- CuIn2AsSe2 (I-4m2), +3% biaxial strain in (001), no Poisson relaxation: PBEsol+SOC lowest optical-branch frequency at the BZ center (negative for an imaginary mode) 47.39 cm⁻¹
- MnIr2Ga (P4/mmm): DFT-HSE06 net magnetic moment μ 1.10 μ_B/atom
- Hf3WSe5Te3 (P3m1): rVV10 V/N 26.5 A^3/atom
- MgZr2Sn (I4/mmm): DFT-r2SCAN ρλ perpendicular to the c-axis 12.69 10⁻¹⁶ Ω m², ρλ figure of merit for c-axis transport 38.27 10⁻¹⁶ Ω m²
- NbVO5 (P21/m): r2SCAN+D3(BJ) V/N 12.0 A^3/atom
- InAu2Sb (Pm), -1.5% uniaxial strain along [010]: WC DOS within ~0.2 eV of EF 0.402 states/eV per atom, mean magnitude of the group velocity on the Fermi surface 8.941 10⁵ m/s
- Na3Ba3AsSb2 (P-62m): r2SCAN+D4+SOC mh* (harmonic average over directions) 0.306 mₑ
- ordered TiTa0.5Nb0.5Cu4 (C2/m), (010)-plane biaxial strain: +2%: DFT-r2SCAN unit cell dimension a 8.655 Å, cell length b 5.029 Å, unit cell dimension c 8.652 Å, mass density 8.941 g/cm^3, mean distance to the closest neighbouring atom 2.500 Å, shortest Ta–neighbor distance in the first coordination shell 2.514 Å